RPBE//rev-vdW-DF2 predicts that cyclo[CCHCHCHCH]* → CHCHCHCHC* on Ir(111) (remark: not checked against measurements) has a reaction energy (each species adsorbed separately) of -0.75 eV.

r2SCAN gives the Σ79 (11 1 6)[11-2] symmetric tilt grain boundary in bcc W (remark: this method missed its lab check) a grain boundary energy of 3.038 J/m² and an excess volume per area of 0.37 Å.

r²SCAN+rVV10 predicts that the added Mo atom (originally bonded to 4 Mo) carrying 5 CO on Mo(110) surface with an adatom (1.75 nm² slab cell) (remark: a ligand lies nearer to the terrace than to the adatom; a state may be metastable) has a Bader charge of the Mo atom of 1.38 e, a total Bader charge of the ligands of -4.70 e, an outward displacement of the Mo atom of 0.27 Å and a number of the Mo atom's remaining bonds to the surface of 0.0.

scalar-relativistic Hartree-Fock predicts that an isolated system of one neutral scandium atom and one neutral manganese atom (ΔE = E$_{pair}$ − ΣE_atom, lowest electronic state identified) (remark: not checked against measurements) has an interaction energy (0.5 Å apart) of 1003.4 eV, an interaction energy (0.6 Å apart) of 537.1 eV, an interaction energy (0.7 Å apart) of 292.7 eV, an interaction energy (0.8 Å apart) of 169.8 eV, an interaction energy (0.9 Å apart) of 104.0 eV and an interaction energy (1 Å apart) of 67.23 eV.

one-shot HSE06 on r²SCAN+rVV10 orbitals and geometries predicts that a free-standing (100) film of 6 cation layers cut from monoclinic (P21/c) HfO2 (at -1.5% biaxial strain, bare) (remark: not checked against measurements) has a surface energy (mean of both faces, relative to the equally strained crystal) of 1.88 J/m², an energy relative to the bulk monoclinic (P21/c) phase without strain of 538.6 meV per cation and an energy of the equally strained crystal that it was cut from relative to the bulk monoclinic (P21/c) phase without strain of 23.8 meV per cation.

r2SCAN predicts that a Zn atom (bonded to 4 O; 2.60 Å from the defect) at interstitial H (charge -1; as a hydroxyl; nearest metals Zn at 2.4 Å, Ga at 2.5 Å, Zn at 2.6 Å, In at 2.8 Å and In at 3.0 Å) in a-InGaZnO (In:Ga:Zn = 5:1:6) (remark: not checked against measurements; a learned potential made the glass; it may ionize in a larger cell; metals trap two of the electrons, and in HSE06 such forms are almost never as stable as charge +1; without the cell's charged background, about 0.2 eV higher per unit of positive charge; with the core hole its sign may differ) has an initial-state Zn 1s binding-energy shift (relative to its element's mean in the defect-free film) of -0.01 eV and an initial-state Zn 1s binding-energy shift (relative to the same atom without the defect) of 0.13 eV.

RPBE//rev-vdW-DF2 predicts that hexagonal MoI$_{3}$ (No. 193) (remark: not checked against measurements; has imaginary modes; open d shells are described poorly without a U) has a harmonic enthalpy of formation at 298 K (from solid Mo and I2 gas at 1 bar) of -0.212 eV/atom.

r²SCAN+rVV10 predicts that antipolar orthorhombic (Pbca) ZrO2 (clamped to the polar phase's (001) plane at -2% biaxial strain, in its own lowest orientation) (remark: not checked against measurements) has a calculated band gap of 4.30 eV.

ωB97M-V//ωB97X-D3(BJ) predicts that the gas-phase dissociative ionization e⁻ + ZnH(NMe2) → ZnH + NMe2⁺ + 2 e⁻ (remark: not checked against measurements; unsure, as CCSD(T) disagrees; a ground state's spin is unsure; the ion is taken intact, though it has a lower isomer) has a thermochemical threshold energy at 0 K of 11.77 eV.

r²SCAN+rVV10 gives the reaction [C2H3O2]* + TiCl4 → Cl* + [C2H3O2]TiCl3 at a full inhibitor layer of acetic acid (bound by AcOH + OH* → C2H3O2* + H2O; 3.4 per nm²) on a-SiO$_{2}$ (4.1 OH/nm²) (in-plane cell area 1.45 nm²) (remark: not checked against measurements; an unconfirmed saddle; one patch of a glass that a learned potential made; the slab has a lower form) a transition-state energy (relative to the separated reactants) of 0.49 eV and an activation barrier (from the adsorbed state) of 1.33 eV.

RPBE//r²SCAN+rVV10 gives the etch step (*Si)3Si• + FNO(g) → (*Si)3SiF + NO(g) (the dangling bond taking F from FNO) on Si(111) with a single hydrogen atom chemisorbed on each first-layer silicon atom (A$_{cell}$ = 1.15 nm²) (remark: r2SCAN+rVV10 missed its lab check on barriers; no saddle was found; other bonds change too; semilocal DFT tends to lower or remove radicals' barriers) an overall barrier (largest rise from any state to a later one, desorption included) of 0.00 eV.

r²SCAN-D4//ωB97X-D3(BJ) predicts that ion-pair dissociation of gaseous Nb(OH) into Nb⁺ and OH⁻ by electron impact (remark: not checked against measurements; an atom's spin-orbit lowering may be too small) has a thermochemical threshold energy at 0 K of 10.10 eV.

ωB97M-V/C-PCM//B3LYP-D4 gives the aqueous cleavage of the Hf-O bond of Hf(OH)3-OZr(OH)3 (a cluster model of doped or mixed HfO2) by HF (plus 3 explicit H2O, etchant conc. 1 M, route beginning with attachment of the incoming group to the metal) (remark: this method missed its lab check; the change with temperature is unreliable; the metal has fewer neighbors than in many solids, so may react far more easily than its film; the metal may hold too few waters; ωB97M-V's barriers on metals are below measured ones; forms with a further bridge, which can be much lower, were left out) a log10 of the Eyring rate per bond in s⁻¹ (80 °C, 1 mol/L of etchant) of -3.3.

r2SCAN gives the recoil ejection of Br from the surface of Br-modified Cu(111) (6.1 Br nm⁻² added to the bare surface) (topmost Br, bonded to 3 Cu atoms of the slab, initial velocity along the outward normal, 0.66 nm² supercell, T = 0 K) a mean length of its Br-Cu bonds to the surface (before the kick) of 2.50 Å, a Bader charge of the kicked Br (before the kick) of -0.41 e and a mean Bader charge of the Cu bonded to it (before the kick) of 0.12 e.

r²SCAN+rVV10 gives the removal of one surface atom as Ru(g) on N adsorbed on clean Ru(0001), coverage 5.3 nm⁻² (0.76 nm² slab cell) (remark: not checked against measurements; an upper bound) a removal energy (at the easiest site found, with any ligands taken from the surface) of 8.59 eV.

optB88-vdW//r²SCAN+rVV10 gives tricarbonyl(trimethylenemethane)ruthenium adsorbed on a full inhibitor layer of acetic acid (bound by AcOH + NH2* → C2H3O2* + NH3; 4.3 per nm²) on amorphous Si$_{3}$N$_{4}$ with 4.3×10¹⁴ cm⁻² NH$_{2}$ and 4.3×10¹⁴ cm⁻² NH (in-plane cell area 1.16 nm²) (remark: not checked against measurements; one patch of a glass that a learned potential made; the slab has a lower form) a molecular adsorption energy (negative if bound) of -0.83 eV.

HSE06 predicts that substitutional silicon on the sulfur site (SiS) in 3R-MoS$_{2}$ (substitutional site 3a, coordination number 3 with Mo ligands, mean bond length at the site 2.40 Å) has a distance from the Si atom to its nearest neighbour, Mo (charge 0) of 2.40 Å, a displacement of the Si atom from the lattice site (charge 0) of 0.04 Å, a distance from the Si atom to its nearest neighbour, Mo (charge -1) of 2.47 Å and a displacement of the Si atom from the lattice site (charge -1) of 0.07 Å.

rev-vdW-DF2 on r²SCAN+rVV10 geometries predicts that the reaction Si-O + HCl → Si-Cl + H-O of one molecule with one Si-O bond in PSG with a cation fraction P/(P + Si) of 1/9 (model Si$_{32}$P$_{4}$O$_{74}$) (at a typical Si–O–Si linkage of 141°, breaking bond 1.62 Å, target Si bonded to 4 O, leaving O to 2 Si) (remark: the same calculation in r2SCAN+rVV10 missed its lab check on reaction energies; the glass is a bond-switching model; other bonds change too) has a reaction energy (from the free gas and the empty glass, negative if favourable) of 0.99 eV.

r2SCAN gives F on O's site next to interstitial H in α-Al2O3 (R-3c) (charge -2, C1 symmetry, atom: the defect's H, with 2 Al as neighbours) a bond angle Al-H-Al of 166 degrees.

PBE0-D3(BJ)//ωB97X-D3(BJ) predicts that gaseous RuO2⁺ (doublet, cation of: ruthenium dioxide) has an electronic energy of the quartet relative to the doublet of 0.36 eV.

HSE06 + a hydrogenic model with r²SCAN's band mass gives interstitial magnesium (Mg$_{\mathrm{i}}$) in InN (remark: an unsure finite-size correction; a lower state may be missing; this method missed its lab check) a transition level above valence band (+2/+1) of 0.66 eV, a transition level below conduction band (+2/+1) of 0.02 eV, a transition level above valence band (+1/0) of 0.68 eV and a transition level below conduction band (+1/0) of 0.00 eV.

scalar-relativistic r²SCAN predicts that an isolated system of one neutral carbon atom and one neutral tin atom (ΔE = E$_{pair}$ − ΣE_atom, lowest electronic state identified) (remark: not checked against measurements) has an interaction energy (0.45 Å apart) of 862.8 eV, an interaction energy (0.5 Å apart) of 643.8 eV, an interaction energy (0.6 Å apart) of 362.1 eV, an interaction energy (0.7 Å apart) of 209.7 eV, an interaction energy (0.8 Å apart) of 126.0 eV and an interaction energy (0.9 Å apart) of 78.05 eV.

HSE06 on r²SCAN+rVV10 geometries predicts that Si-doped tetragonal Hf$_{0.5}$Zr$_{0.5}$O$_{2}$ (P42/nmc) with 6.25% of the cation sites substituted (coherent with the (111) plane of the polar phase at -2% biaxial strain, in its own most stable orientation, one SQS supercell (Hf$_{15}$Zr$_{15}$Si$_{2}$O$_{64}$)) (remark: not checked against measurements; the tetragonal cell is distorted, and is tetragonal only on average) has a calculated band gap (counting any defect levels) of 5.84 eV.

r²SCAN+rVV10//rev-vdW-DF2 gives the reaction Rh(acac)(CO)2* → Rh(acac)(CO)* + CO* on Rh(111) precovered with 6.4 CH3 per nm² (1.57 nm² cell, acac: acetylacetonate) (remark: the same calculation in rev-vdW-DF2 missed its lab check on clean surfaces' barriers; the slab's lower magnetic state isn't used) an activation barrier from the adsorbed reactant of 0.21 eV, an energy of the transition state relative to the gas-phase reactant of -2.70 eV and an energy of the transition state less that on the clean surface, both relative to the gas of 1.02 eV.